Pd5Sn (R32), (10-10) surface, 8.3 Å film by r2SCAN => average distance from each atom to its closest neighbor 2.703 angstrom, slab thickness between the outermost nuclei 6.872 angstrom, shortest interatomic distance 2.637 angstrom
Sc3CoIn3Ge2 (P-62m), (10-10) surface, 12.1 Å film by r2SCAN => average distance from each atom to its closest neighbor 2.703 angstrom, slab thickness between the outermost nuclei 10.48 angstrom, shortest interatomic distance 2.615 angstrom
monoclinic La2Si2O7 (C2/m, #12), (110) slab, 11.4 Å film by HSE06 => average distance from each atom to its closest neighbor 1.760 angstrom, slab thickness between the outermost nuclei 9.681 angstrom, shortest interatomic distance 1.615 angstrom
monoclinic intermetallic SrCu2In5 (C2/m, #12), (001) slab, 12.1 Å film by r2SCAN => average distance from each atom to its closest neighbor 2.705 angstrom, slab thickness between the outermost nuclei 11.01 angstrom, shortest interatomic distance 2.598 angstrom
Ni8Ga2Sb (nickel gallium antimonide), (001)-oriented film, about 11 Å thick (on the ordered crystal's own axes), with Pt for the outermost Ni by PBEsol => average distance from each atom to its closest neighbor 2.439 angstrom, z_max − z_min of the atomic positions 10.47 angstrom, nearest-neighbor distance between a substituted site and the rest of the film 2.496 angstrom
Mg4In3Ga2 (C2/m), (100) surface, 9.2 Å film by r2SCAN => average distance from each atom to its closest neighbor 2.907 angstrom, slab thickness between the outermost nuclei 7.940 angstrom, shortest interatomic distance 2.646 angstrom
KCuO2 (potassium copper oxide), (100)-oriented film, about 9 Å thick, with Rb for the outermost K by PBEsol => average distance from each atom to its closest neighbor 2.017 angstrom, z_max − z_min of the atomic positions 7.098 angstrom, nearest-neighbor distance between a substituted site and the rest of the film 2.586 angstrom
monoclinic FrAsSe3 (P21, #4), (100) slab, 4.9 Å film by r2SCAN => average distance from each atom to its closest neighbor 2.540 angstrom, slab thickness between the outermost nuclei 4.268 angstrom, shortest interatomic distance 2.221 angstrom